Compound & Space group & Case & Functional & Remark & Result & experimental value \\
\hline
CoNi2Cu2(110) & I4/mmm, no. 139 & 3.5 Å film & PBEsol & - & mean nearest-neighbour distance 2.353 Å; slab thickness between the outermost nuclei 1.760 Å; shortest interatomic distance 2.224 Å & - \\
Sr3Sc2Cu2O5S2 & I4/mmm, no. 139 & neutral Cu monovacancy, 28-atom cell & PBEsol & doubtful: the moment doesn't fit the electron count, so bands are partly filled on this k-mesh & net spin magnetic moment per cell 0.689 μB; largest atomic spin magnetic moment 0.105 μB & - \\
ordered CdS0.75Se0.25 & P3m1, no. 156 & neutral S monovacancy (site 1 of 3), 32-atom cell & PBEsol & - & computed widest band gap in the vicinity of the Fermi level 1.166 eV; computed gap between the highest occupied and lowest unoccupied levels 1.166 eV & - \\
Hf2Ti3N5 & R-3m & C substituting for N (next to 6 Hf), 6.67% C & PBE & - & unit cell dimension a 3.107 Å; lattice parameter c 37.80 Å; average of the 6 shortest interatomic distances from the doping site 2.235 Å; per-atom volume change ΔV/V0 0.549 % & - \\
selenium & P3121, no. 152 & - & HSEsol & - & computed bandgap 1.02 eV & band gap = 1.8 eV (298 K) \\
GaAl2BAs4 & Cm, no. 8 & neutral Al monovacancy (site 2 of 2), 32-atom cell & LDA & doubtful: the moment doesn't fit the electron count, so bands are partly filled on this k-mesh & net spin magnetic moment per cell 0.815 μB; largest atomic spin magnetic moment 0.199 μB & - \\
ordered Ga0.6Al0.4As0.2Sb0.8 & Cm, no. 8 & neutral Sb-on-Al antisite defect (next to 1 As and 3 Sb), 30-atom cell & PBEsol & - & average outward displacement of the defect's nearest neighbors 0.272 Å; maximum host-atom displacement 0.655 Å & - \\
HfZrO4 & Pc & neutral Zr vacancy, 24-atom cell & PBE & - & net spin magnetic moment per cell 4 μB; largest atomic spin magnetic moment 0.800 μB & - \\